Simulation summary

When an O atom (bonded to 4 In at 2.11 to 2.25 Å) in a-InZnO (In:Zn = 5:1) (pristine, quenched model 2) is calculated with HSE06 on r2SCAN geometries (remark: such values missed their lab check; a learned potential made the glass), the C_Q(¹⁷O) is 1.64 MHz.

We ran r2SCAN+rVV10 on the reaction O-Hf(MeCp)2(OMe)* + H2O + H2O → O-Hf(MeCp)2(OH)* + MeOH + H2O (co-reactant's ligand exchange; following O-H* + Hf(MeCp)2Me(OMe) → O-Hf(MeCp)2(OMe)* + CH4; the grafted Hf is bonded to one O of the surface) on SiO2(101) surface (α-cristobalite) bearing 4.9 OH/nm² as single silanols (in-plane supercell area 1.63 nm²) (remark: this method missed its lab check on barriers; a higher saddle may lie on the way) and found that its activation energy from the adsorbed state is 0.84 eV, its transition-state energy relative to the separated reactants is -0.42 eV, its barrier for the back reaction of the adsorbed products is 0.13 eV and its effective energy barrier including the desorption step (largest climb from any state to any later state) is 1.60 eV.

We ran LAK with a full core hole on r2SCAN geometries on an O atom (neighbours Ga at 1.89 Å (which has 4 O), In at 2.29 Å (5 O), In at 2.34 Å (5 O), In at 2.36 Å (6 O)) in a-InGaO (In:Ga = 3:1) (defect-free quenched configuration #2, spectral broadening 1 eV, measured ZnO peak used as the energy calibration standard) (remark: not checked against measurements; a learned potential made the glass) and found that its O K-edge absorption cross section at the 1st of 3 peaks is 1.14 Mb, its peak absorption cross section at the oxygen K edge (2nd peak out of 3) is 0.76 Mb and its O K-edge XANES peak cross-section (peak 3 of 3) is 0.65 Mb.

We ran HSE06 on r2SCAN+rVV10 geometries on single-layer NbOCl2 with the NbOI2-type structure (in a form with no polar shift, on the polar form's lattice) (remark: not checked against measurements) and found that its relative energy (polar phase set to zero) is 76.54 meV per 8-atom cell.